Compound, Symmetry, System, Method, Remark, Result
CoMoNiSi3, "R3m, #160", -, PBEsol, -, density of states within about 0.2 eV of the Fermi level 0.647 states/eV per atom
LaSm, "R-3m, #166", -, PBEsol, -, density of states within about 0.2 eV of the Fermi level 5.023 states/eV per atom; mean Fermi velocity 0.959 10⁵ m/s; spin polarisation near the Fermi level 69.78 %; largest spin moment on one atom 5.808 μB
FePt3B4, Cm, on the lattice of FeNi3B4, PBEsol, -, density of states within about 0.2 eV of the Fermi level 0.280 states/eV per atom
Ir5La, "P6/mmm, #191", lattice fixed to that of LaNi5, PBE, -, density of states within about 0.2 eV of the Fermi level 0.997 states/eV per atom
Pt2ZnSn, F-43m, at 4 GPa, PBE, -, density of states within about 0.2 eV of the Fermi level 0.478 states/eV per atom; mean Fermi velocity 7.084 10⁵ m/s
Ge2PdPt3Si2, "Pm, #6", "ε_[001] = -0.8%, uniaxial", PBEsol, -, "density of states within about 0.2 eV of the Fermi level 0.241 states/eV per atom; energy relative to the unstrained cell 0.536 meV/atom; uniaxial stress, positive in tension -1.199 GPa"
O4TiW, "Cmmm, #65", ε_biax = +2.4% in the (001) plane, revPBE, -, density of states within about 0.2 eV of the Fermi level 0.634 states/eV per atom
Al2Rh, "P4/mmm, #123", +2.25% [100]/[001] shear strain, PBE, -, density of states within about 0.2 eV of the Fermi level 0.422 states/eV per atom; mean Fermi velocity 7.172 10⁵ m/s; energy relative to the unstrained cell 1.400 meV/atom; shear stress 1.239 GPa
Au2Li4SiSn, "R3m, #160", -, PBEsol, -, density of states within about 0.2 eV of the Fermi level 0.248 states/eV per atom
AuFeNi2, "Pmma, #51", -, AM05, -, density of states within about 0.2 eV of the Fermi level 1.001 states/eV per atom; spin polarisation near the Fermi level -67.11 %; largest spin moment on one atom 2.950 μB
Heusler InNi2Ti, -, "(001) in-plane biaxial strain of +1.5%, no out-of-plane cell relaxation", PBEsol, -, "density of states within about 0.2 eV of the Fermi level 0.888 states/eV per atom; mean Fermi velocity 2.793 10⁵ m/s; energy relative to the unstrained cell 6.476 meV/atom; mean in-plane stress, positive in tension 4.884 GPa"
Nb3Se6Ta, "Pm, #6", ε_biax = +2% in the (001) plane, PBE, -, "density of states within about 0.2 eV of the Fermi level 0.506 states/eV per atom; energy relative to the unstrained cell 5.987 meV/atom; mean in-plane stress, positive in tension 2.107 GPa"
PbVN2F2, Pm, on the lattice of HfVN2F2, r2SCAN, -, density of states within about 0.2 eV of the Fermi level 0.365 states/eV per atom
HfN2W, "P-6m2, #187", ε_biax = +3% in the (0001) plane, PBEsol, -, "density of states within about 0.2 eV of the Fermi level 0.423 states/eV per atom; mean Fermi velocity 3.460 10⁵ m/s; energy relative to the unstrained cell 29.16 meV/atom; mean in-plane stress, positive in tension 14.23 GPa"
Cd2O5Zn3, "Immm, #71", under 4 GPa pressure, PBE, doubtful, density of states within about 0.2 eV of the Fermi level 0.056 states/eV per atom
AgMn3Zn4, "Cmmm, #65", lattice fixed to that of Mn3CuZn4, LDA, -, density of states within about 0.2 eV of the Fermi level 0.711 states/eV per atom; spin polarisation near the Fermi level -35.56 %; largest spin moment on one atom 2.506 μB